{"formula": "CuFeCoSn2", "sg": "Pmma", "xc": "HSE06", "remark": "doubtful", "V/N [A^3/atom]": 17.3}
{"formula": "M-carbon (C)", "case": "neutral lattice vacancy (VC) (site 3 of 4), 32 atoms per supercell", "xc": "AM05", "cell spin magnetic moment [μ_B]": 1.944, "maximum site-projected spin moment [μ_B]": 0.378}